With DFT-r2SCAN, we obtain for zinc sulphide (ZnS) [P63mc, #186] a static dielectric constant κ of 8.5. In experiments on ZnS (ZnS type), the static permittivity is 8.3.